Computed values

With DFT-LDA, we obtain for the point defect B_Be in NaBeAs in P63/mmc (1 in 8) (remark: doubtful) a substitution energy E_sub of 1.8 eV. With PET-OMat-S (machine-learned potential), we obtain for the point defect Ni_Cu in CuGaI4 in I-4 (1 in 5) a substitution energy E_sub of 0.9 eV. Calculations on Ge substituting for Sn in Cs2SnI6 in Fm-3m (1 in 4) with DFT (PBE) yield a substitution energy E_sub of 1.2 eV. With DFT (PBE), we obtain for the point defect Zn_Cd (site 4 of 5) in MgCd5Te6 in P3m1 (1 in 15) (remark: doubtful: it includes the strain energy of another functional's geometry) a substitution energy E_sub of 0.1 eV. With SevenNet-l3i5 (machine-learned potential), we obtain for the point defect Te_Se in ZrTiCSe in R3m (1 in 7) a substitution energy E_sub of 1.6 eV. Calculations on the point defect B_Si in ordered Ge0.5Si0.5O2 in Cmmm (1 in 4) with MACE-MPA-0 (machine-learned potential) yield a substitution energy E_sub of 4.3 eV. Calculations on Si substituting for Ga in α-Ga2O3 in R-3c (1 in 16) with DFT (PBE) yield a substitution energy E_sub of -0.3 eV. With r2SCAN meta-GGA, we obtain for Sb substituting for Ge (next to 1 Ge and 3 Sn) in SnSi2Ge3 in P3m1 (1 in 12) (remark: doubtful: it includes the strain energy of another functional's geometry) a substitution energy E_sub of 0.9 eV.